DFT results

According to SevenNet-l3i5 (machine-learned potential), ScCu₅S in P4/mmm has a C44 of 19.76 GPa and a polycrystalline Poisson's ratio ν (Hill average) of 0.410.

According to SevenNet-0 (machine-learned potential), ScW₂Al₄ in I4/mmm has a C44 of 29.13 GPa, a polycrystalline Poisson's ratio ν (Hill average) of 0.384, an aggregate compressional wave velocity VP of 5.167 km s⁻¹, a transverse acoustic velocity vT in polycrystalline form of 2.239 km s⁻¹ and a Debye temperature derived from elastic moduli of 292.9 K.

According to PET-MAD-S 1.6 (machine-learned potential), NaLiHfF6 in P312 has a C44 of 39.45 GPa, a polycrystalline Poisson's ratio ν (Hill average) of 0.271, an aggregate compressional wave velocity VP of 4.430 km s⁻¹, a transverse acoustic velocity vT in polycrystalline form of 2.483 km s⁻¹ and a Debye temperature derived from elastic moduli of 357.0 K.

At the MACE-MPA-0 (machine-learned potential) level, Zn₂AuCu in P4/mmm shows a C44 of 58.49 GPa and a polycrystalline Poisson's ratio ν (Hill average) of 0.413.